Simulation summary

InGaZnO4 in P2/m, Zn on In's site, Ga and Zn ordered in rows, charge -1, on the In site with 6 O at 2.15 to 2.21 Å by DFT (r2SCAN) => Bader charge of Zn (one atom 0.0 Å from the defect's centre) 1.36 e, Bader charge of O (mean over 2 atoms 2.1 Å from the defect's centre) -1.28 e, Bader charge of O (mean over 4 atoms 2.2 Å from the defect's centre) -1.30 e, Bader charge of In (mean over 2 atoms 3.2 Å from the defect's centre) 1.94 e, Bader charge of In (mean over 4 atoms 3.3 Å from the defect's centre) 1.93 e, Bader charge of O (mean over 2 atoms 3.3 Å from the defect's centre) -1.30 e